{"compound": "Fe4Rh4Ni5", "space_group": "P-1", "system": "neutral Ni-on-Fe antisite, calculated in a cell of 26 atoms", "method": "r²SCAN", "average outward breathing displacement of the defect's nearest neighbours [Å]": -0.012, "max. displacement of host atoms [Å]": 0.057}
{"compound": "Sc3CoZn2", "space_group": "P4/mmm", "system": "neutral Sc-on-Co antisite, calculated in a cell of 24 atoms", "method": "r²SCAN", "average outward breathing displacement of the defect's nearest neighbours [Å]": 0.147, "max. displacement of host atoms [Å]": 0.147}
{"compound": "Ga2AsSb", "space_group": "P1", "system": "neutral As vacancy defect (site 2 of 2), calculated in a cell of 32 atoms", "method": "r²SCAN", "average outward breathing displacement of the defect's nearest neighbours [Å]": -0.236, "max. displacement of host atoms [Å]": 1.055}
{"compound": "HfWRuC", "space_group": "P-6m2", "system": "neutral W vacancy defect, calculated in a cell of 32 atoms", "method": "r²SCAN", "average outward breathing displacement of the defect's nearest neighbours [Å]": 0.014, "max. displacement of host atoms [Å]": 0.165}
{"compound": "LiSc2NbN4", "space_group": "Fmm2", "system": "neutral Sc-on-Li antisite, calculated in a cell of 32 atoms", "method": "r²SCAN", "average outward breathing displacement of the defect's nearest neighbours [Å]": -0.052, "max. displacement of host atoms [Å]": 0.361}
{"compound": "Ir3Co5", "space_group": "I4/mmm", "system": "neutral Co vacancy defect (next to 6 Co and 6 Ir), calculated in a cell of 32 atoms", "method": "r²SCAN", "average outward breathing displacement of the defect's nearest neighbours [Å]": -0.012, "max. displacement of host atoms [Å]": 0.049}
{"compound": "HfSnS4", "space_group": "P-3m1", "system": "neutral S vacancy defect (site 2 of 4), calculated in a cell of 36 atoms", "method": "r2SCAN+D3(BJ)", "average outward breathing displacement of the defect's nearest neighbours [Å]": 0.319, "max. displacement of host atoms [Å]": 0.344}
{"compound": "Ru2Co3Ni2", "space_group": "Cm", "system": "neutral Ni vacancy defect (next to 6 Co, 2 Ni and 4 Ru), calculated in a cell of 28 atoms", "method": "GGA-PBEsol", "average outward breathing displacement of the defect's nearest neighbours [Å]": -0.029, "max. displacement of host atoms [Å]": 0.064}
{"compound": "AlB2P2As", "space_group": "P21", "system": "neutral P vacancy (next to 4 B), 48-atom cell", "method": "r²SCAN", "average outward breathing displacement of the defect's nearest neighbours [Å]": 0.347, "max. displacement of host atoms [Å]": 0.415}
{"compound": "Sr3In8Sn3", "space_group": "C2/m", "system": "neutral In vacancy defect (5-fold site), calculated in a cell of 28 atoms", "method": "GGA-PBEsol", "average outward breathing displacement of the defect's nearest neighbours [Å]": -0.584, "max. displacement of host atoms [Å]": 1.343}
{"compound": "In2Ga3P3Sb2", "space_group": "Cm", "system": "neutral P vacancy (next to 4 Ga), 30-atom cell", "method": "r²SCAN", "average outward breathing displacement of the defect's nearest neighbours [Å]": -0.544, "max. displacement of host atoms [Å]": 2.211}
{"compound": "Sr5MgZn2", "space_group": "Fmmm", "system": "neutral Zn-on-Mg antisite, calculated in a cell of 32 atoms", "method": "r²SCAN", "average outward breathing displacement of the defect's nearest neighbours [Å]": -0.065, "max. displacement of host atoms [Å]": 0.116}